Q: What does r2SCAN give for the (11-20) surface of Ta2RuCoSi2 in R-3m (5.9 Å film)?
A: The calculated E_g is 0.00 eV.

Task: estimate the r2SCAN result for the (101) Ni₅Pt₂ surface in I4/mmm (7.9 Å film).
Answer: total magnetic moment per atom 0.66 μB per atom